Calculations on one Ar atom in amorphous La2Si2O7 (at one cell's bottleneck, in a ring of 2 La, 4 Si and 6 O atoms, centred 1.58 Å from the nearest atom of the undisturbed glass, closest contact Ar to Si 2.64 Å, at the transition state) with r2SCAN+rVV10 (remark: a learned potential made the glass; bonds of the glass change; one of the path's saddles is unconfirmed, so the barrier may be too low) yield a harmonic wavenumber of the guest with the glass held still (highest mode) of 300 cm-1 and a harmonic wavenumber of the guest with the glass held still (2nd highest mode) of 170 cm-1.